Simulation summary

Q: What does scalar-relativistic r2SCAN give for a single gas-phase pair of neutral V atoms (for the lowest-energy unrestricted determinant found)?
A: The expectation value of the total spin-squared operator S² at r = 0.5 Å is 2.01, the expectation value of the total spin-squared operator S² at r = 0.6 Å is 0.00, the expectation value of the total spin-squared operator S² at r = 0.7 Å is 2.00, the expectation value of the total spin-squared operator S² at r = 0.8 Å is 0.00, the expectation value of the total spin-squared operator S² at r = 0.9 Å is 0.00 and the expectation value of the total spin-squared operator S² at r = 1 Å is 0.00.